First-principles data

With DFT-LDA, we obtain for Cs2AgBiCl6 double perovskite in Fm-3m (-0.8% biaxial strain in the (001) plane) a strain energy per atom of 1.305 meV/atom and a mean in-plane normal stress in the tension-positive convention of -0.649 GPa.